We ran ωB97M-V/SMD//B3LYP-D4 on the first transition state in the aqueous oxidation of the Si-Ge bond of SiH(GeH3)(OH)-GeH3 (a cluster model of SiGe) by H2O2 with HF (3 further explicit waters, etchant at 1 mol/L, its parts already together, multistep oxidation; at this point: Si-O forms and 5 H transfers) and found that its Si-Ge Wiberg bond order (bond to the leaving group) is 0.96, its IAO charge on the central Si atom is 0.72 e, its q_IAO(leaving Ge) is 0.19 e and its Si-O Wiberg bond order (forming bond) is 0.31.

We ran ωB97M-V/SMD//B3LYP-D4 on the second transition state in the aqueous cleavage of the Si-Ge bond of SiH2(GeH3)-GeH3 (a cluster model of SiGe) by OH⁻ (2 further explicit waters, etchant at 1 mol/L, associative path; at this point: Si-Ge breaks) and found that its Si-Ge Wiberg bond order (bond to the leaving group) is 0.43, its IAO charge on the central Si atom is 0.74 e and its q_IAO(leaving Ge) is -0.18 e.

When the intermediate in the aqueous oxidation of SiH2(GeH3)-GeH3 (a cluster model of SiGe) by H2O2 at the Si-Ge bond (6 further explicit waters, etchant at 1 mol/L, multistep oxidation; at this point: adduct) is calculated with ωB97M-V/SMD//B3LYP-D4, the Si-Ge Wiberg bond order (bond to the leaving group) is 0.93, the IAO charge on the central Si atom is 0.55 e, the q_IAO(leaving Ge) is 0.17 e and the Si-O WBO (newly formed bond) is 0.34.

When the second transition state of Si-Ge bond rupture in the wet etching of SiGe by aqueous OH⁻ (cluster model SiF3-Ge(SiH3)3) (3 further explicit waters, etchant at 1 mol/L, associative path; at this point: Si-Ge breaks) is calculated with ωB97M-V/SMD//B3LYP-D4, the Si-Ge Wiberg bond order (bond to the leaving group) is 0.18, the IAO charge on the central Si atom is 2.04 e and the q_IAO(leaving Ge) is -0.56 e.